Computed values

Li4TaN3 [Ibca] by r²SCAN → volumetric mass density 5.00 g/cm³, energy relative to the most stable decomposition products -32 meV/atom, cohesive energy 4.63 eV/atom